| Crystal | Space group | Functional | Result |
|---|---|---|---|
| monoclinic ZnAu$_{6}$Zr | C2/m, monoclinic | r²SCAN | absorptive part of the interband relative permittivity at 3 eV 16; absorptive part of the interband relative permittivity at 5 eV 7.2 |
| monoclinic In$_{3}$Pt$_{2}$MgCa$_{2}$ | Cm, monoclinic | r²SCAN | absorptive part of the interband relative permittivity at 3 eV 13; absorptive part of the interband relative permittivity at 5 eV 3.7 |
| orthorhombic Zn$_{2}$Ag$_{3}$Ca$_{3}$ | Cmcm, orthorhombic | r²SCAN | absorptive part of the interband relative permittivity at 0.5 eV 113; absorptive part of the interband relative permittivity at 0.75 eV 58; absorptive part of the interband relative permittivity at 1 eV 39; absorptive part of the interband relative permittivity at 1.25 eV 27; absorptive part of the interband relative permittivity at 1.5 eV 19; absorptive part of the interband relative permittivity at 2 eV 11 |
| orthorhombic PtRhLa$_{2}$Ge$_{4}$ | Amm2, orthorhombic | r²SCAN | absorptive part of the interband relative permittivity at 3 eV 11; absorptive part of the interband relative permittivity at 5 eV 9.3 |
| Ba2RhAs | Amm2 | r2SCAN+rVV10 | absorptive part of the interband relative permittivity at 3 eV 8.3; absorptive part of the interband relative permittivity at 5 eV 6.1 |
| rhombohedral Zr$_{2}$AsP | R3m, rhombohedral | r²SCAN | absorptive part of the interband relative permittivity at 3 eV 17; absorptive part of the interband relative permittivity at 5 eV 10 |
| cubic InPtNiZr | F$\bar{4}$3m, cubic | r²SCAN | absorptive part of the interband relative permittivity at 0.5 eV 61; absorptive part of the interband relative permittivity at 0.75 eV 48; absorptive part of the interband relative permittivity at 1 eV 22; absorptive part of the interband relative permittivity at 1.25 eV 12; absorptive part of the interband relative permittivity at 1.5 eV 10; absorptive part of the interband relative permittivity at 2 eV 15 |
| hexagonal InAu$_{2}$Y | P6$_{3}$/mmc, hexagonal | r²SCAN | absorptive part of the interband relative permittivity at 3 eV 11; absorptive part of the interband relative permittivity at 5 eV 7.4 |
| Pr9Ga4 | I4/m | r²SCAN | absorptive part of the interband relative permittivity at 3 eV 14; absorptive part of the interband relative permittivity at 5 eV 4.9 |
| monoclinic ZnCuY | C2/m, monoclinic | r²SCAN | absorptive part of the interband relative permittivity at 0.5 eV 90; absorptive part of the interband relative permittivity at 0.75 eV 60; absorptive part of the interband relative permittivity at 1 eV 42; absorptive part of the interband relative permittivity at 1.25 eV 31; absorptive part of the interband relative permittivity at 1.5 eV 20; absorptive part of the interband relative permittivity at 2 eV 13 |
| Cu3AgAl2 | C2/c | r²SCAN | absorptive part of the interband relative permittivity at 0.5 eV 112; absorptive part of the interband relative permittivity at 0.75 eV 69; absorptive part of the interband relative permittivity at 1 eV 33; absorptive part of the interband relative permittivity at 1.25 eV 15; absorptive part of the interband relative permittivity at 1.5 eV 15; absorptive part of the interband relative permittivity at 2 eV 18 |
| tetragonal AgY$_{5}$Si$_{2}$ | I4/mcm, tetragonal | r²SCAN | absorptive part of the interband relative permittivity at 3 eV 7.8; absorptive part of the interband relative permittivity at 5 eV 7.4 |
| orthorhombic SnNi$_{3}$Y$_{4}$ | Pmm2, orthorhombic | r²SCAN | absorptive part of the interband relative permittivity at 0.5 eV 59; absorptive part of the interband relative permittivity at 0.75 eV 37; absorptive part of the interband relative permittivity at 1 eV 34; absorptive part of the interband relative permittivity at 1.25 eV 29; absorptive part of the interband relative permittivity at 1.5 eV 23; absorptive part of the interband relative permittivity at 2 eV 17 |
| CaInGa3 | Pmn21 | r²SCAN | absorptive part of the interband relative permittivity at 3 eV 15; absorptive part of the interband relative permittivity at 5 eV 5.0 |
| Tb3Tl5 | Cmcm | r²SCAN | absorptive part of the interband relative permittivity at 0.5 eV 76; absorptive part of the interband relative permittivity at 0.75 eV 50; absorptive part of the interband relative permittivity at 1 eV 44; absorptive part of the interband relative permittivity at 1.25 eV 34; absorptive part of the interband relative permittivity at 1.5 eV 29; absorptive part of the interband relative permittivity at 2 eV 21 |
| orthorhombic In$_{4}$AuCa | Cmcm, orthorhombic | r²SCAN | absorptive part of the interband relative permittivity at 0.5 eV 104; absorptive part of the interband relative permittivity at 0.75 eV 67; absorptive part of the interband relative permittivity at 1 eV 52; absorptive part of the interband relative permittivity at 1.25 eV 46; absorptive part of the interband relative permittivity at 1.5 eV 38; absorptive part of the interband relative permittivity at 2 eV 25 |